DFT results

Within r²SCAN, Ga₂TaSbO₈ (Cmmm) is found to have a mean longitudinal polar phonon of 69 meV. Within r2SCAN+rVV10, the Pr-Au-Bi compound Pr₃Au₃Bi₄ (I-43d) is found to have a mean phonon frequency (Pr) of 97 cm-1, a mean phonon frequency (Au) of 83 cm-1 and a mean phonon frequency (Bi) of 87 cm-1. Within HSE06 with spin–orbit coupling, RhAsP (P21/c) is found to have a undoped Seebeck coefficient with scattering by density of states (600 K) of 744 μV/K and a undoped Seebeck coefficient with scattering by density of states (900 K) of 495 μV/K. C₃H₈ON₂ (Fdd2) was studied in r2SCAN+rVV10, where its nearest neighbours (H–N) equals 1.02 Å, its nearest neighbours (C–H) equals 1.09 Å and its nearest neighbours (C–O) equals 1.25 Å. Within r²SCAN, Sr₂SmCu₂TaO₈ (P4/mmm) (remark: 4f levels left out) is found to have an energy above hull of 20 meV/atom, a density of 7.14 g/cm³, a net moment without 4f moments of 0.00 μB per formula unit and a formation energy with spin-orbit coupling of -2.636 eV/atom. the La-Mg-In compound La₃Mg₃In₈ (Immm) was studied in r²SCAN, where its phonon energy below which half of the resistivity at 77 K lies equals 8.7 meV. Within r2SCAN+U, gallium vanadium fluoride (GaVF₆) (R-3) is found to have a nearest neighbours (Ga–F) of 1.89 Å and a nearest neighbours (V–F) of 1.94 Å. Within r²SCAN, strontium rhodium germanide (SrRh₂Ge₂) (I4/mmm) is found to have a highest phonon energy of 32 meV.